With PBEsol ΔSCF on HSE06 geometries, we obtain for a Hf atom (bonded to 6 O at 1.93 to 2.52 Å; 2.4 Å from the defect's centre; 1.4 Å into the orthorhombic Hf0.5Zr0.5O2 from the interface) at an O vacancy (charge +2; 0.4 Å into the orthorhombic Hf0.5Zr0.5O2 from the interface) in a stack of orthorhombic-phase (100) Hf$_{0.5}$Zr$_{0.5}$O$_{2}$ on top of a-SiO$_{2}$ (remark: atoms' shifts narrowly missed their lab check; one small model of the interface; the alloy is an ordered stand-in; the frozen core made Hf's shifts 21% too large in test molecules) a final-state (screening) part of the Hf 4f shift (relative to the same atom without the defect) of -0.03 eV.